Computed values

r2SCAN+rVV10 run on Y₂RuO₅(O₂) [#26] finished: mass density = 4.83 g cm⁻³, energy above the convex hull of competing phases = 169 meV per atom, cohesive energy = 5.78 eV per atom, density of states at the Fermi level = 0.26 per eV per atom
r2SCAN+U run on Ba₃LaMo₃O₁₂ [#161] finished: mass density = 4.46 g cm⁻³, energy above the convex hull of competing phases = 185 meV per atom
r2SCAN run on V₉Cr₃Ni₄ [#111] finished: mass density = 7.10 g cm⁻³, energy above the convex hull of competing phases = 37 meV per atom, cohesive energy = 4.55 eV per atom, density of states at the Fermi level = 0.86 per eV per atom
r2SCAN run on Nb3Mo2C [P4/nmm], no spin finished: mass density = 8.97 g cm⁻³, cohesive energy = 6.66 eV per atom, density of states at the Fermi level = 0.516 per eV per atom
r2SCAN+U run on CoPd₂ZrO₆ [#2] finished: mass density = 6.68 g cm⁻³, energy above the convex hull of competing phases = 48 meV per atom
r2SCAN+rVV10 run on Al₂BiSb [#33] finished: mass density = 5.25 g cm⁻³, energy above the convex hull of competing phases = 23 meV per atom, cohesive energy = 3.30 eV per atom
r2SCAN+rVV10 run on Mg3O2(SeO3) [P-1] finished: mass density = 4.10 g cm⁻³, energy above the convex hull of competing phases = 62 meV per atom, cohesive energy = 4.79 eV per atom
r2SCAN run on MgGeO₃ (magnesium metagermanate) [#11] finished: mass density = 4.01 g cm⁻³, energy above the convex hull of competing phases = 216 meV per atom, cohesive energy = 4.96 eV per atom; vs observed: MgGeO3 (ilmenite, R-3): density = 4.97 g/cm³